{"formula": "monoclinic AgAsSe", "sg": "P2_1", "xc": "r2SCAN", "solar absorptivity of the opaque material [%]": 64, "T_lum (film thickness 10 nm) [%]": 38, "hyperbolic spectral bandwidth Δ(ħω) [eV]": 0.00, "⟨ε_2^inter⟩ (800–2500 nm)": 3.2}